First-principles data

matlockite-type CaHBr(001)/tetragonal SnO2(100) by r2SCAN+rVV10 with HSE06 band edges → hole barrier from CaHBr into SnO2 1.54 eV, electron barrier from SnO2 into CaHBr 3.84 eV